Simulation summary

When the etch step (*O)2SiF2 + CHF3(g) → (*O)SiF3 + *OCHF2 (CHF3 breaking the Si-O back bond; once the site has reacted with 1 HF) on α-cristobalite SiO₂(101) surface with 4.9 single silanols/nm² (in-plane cell area of 1.63 nm²) is calculated with RPBE//r²SCAN+rVV10 (remark: r2SCAN+rVV10 missed its lab check on barriers), the activation barrier (from the adsorbed state) is 2.62 eV, the transition-state energy (relative to the separated reactants) is 2.80 eV, the reverse barrier is 1.99 eV and the overall barrier (largest rise from any state to a later one) is 2.80 eV.

When the reaction Si2H6(g) → Si2H5* + H* (dissociative adsorption) at two neighbouring top atoms (bare Si and bare Si) on H/Si(111) surface, H-covered everywhere but the reaction site (surface supercell of 1.15 nm²) is calculated with HSE06-D3(BJ)//r²SCAN+rVV10 (remark: r2SCAN+rVV10 missed its lab check on barriers; the saddle may be that of another motion), the activation barrier (from the adsorbed state) is 0.07 eV, the transition-state energy (relative to the separated reactants) is -0.38 eV, the reverse barrier is 2.44 eV and the overall barrier (largest rise from any state to a later one) is 0.07 eV.